Zr5Cu3 (P4/mmm), neutral Cu-site vacancy (12-fold site), 32-atom supercell
functional: r2SCAN
remark: doubtful: the cells may differ in a second way, such as a distortion that only some of them made, so their differences needn't come from the stated change
density of states within about 0.4 eV of the Fermi level: 0.854 states/eV per atom

YPdNiIn (F-43m), (110) surface, 9.3 Å film
functional: PBEsol
work function: 3.47 eV

Ni6GaAl5 (Cmmm)
functional: PBEsol
bulk modulus: 175 GPa

Y2Sc2CSb2 (I4/mmm)
functional: PBEsol
energy of formation: -1.01 eV per atom